sodium hexachloroplumbate(IV) in P21/c | r2SCAN+rVV10 | energy to give off Cl2: 0.25 eV per molecule | mass that the first step gives off as Cl2: 15.2 %
SrPdCl6 in C2/c | r2SCAN+rVV10 | energy to give off Cl2: 1.00 eV per molecule | mass that the first step gives off as Cl2: 8.7 %